First-principles data

ωB97X-D3(BJ) run on initial complex formed between SiH2Cl2 and GeH2 in the gas phase en route to the insertion product GeH2ClSiH2Cl, S = 0 finished: Si–Cl distance (bond broken in the reaction) = 2.08 angstrom, Mayer bond order of the Si–Cl bond broken in the reaction = 1.00, separation of the silicon and germanium atoms between which the reaction forms a bond = 3.41 angstrom, MBO(Si–Ge) for the bond formed during the reaction = 0.09, separation of the germanium and chlorine atoms between which the reaction forms a bond = 2.63 angstrom, MBO(Ge–Cl) for the bond formed during the reaction = 0.30
ωB97X-D3(BJ) run on gaseous SiCl3(hmds)⁺, doublet, cation of: (bis(trimethylsilyl)amino)trichlorosilane finished: Si–Cl distance (center to ligand) = 2.004 angstrom, Si–N distance (center to ligand) = 1.784 angstrom, smallest Cl-Si-Cl angle (at the central atom) = 108 degrees, largest Cl-Si-Cl angle (at the central atom) = 115 degrees, smallest Cl-Si-N angle (at the central atom) = 105 degrees, largest Cl-Si-N angle (at the central atom) = 114 degrees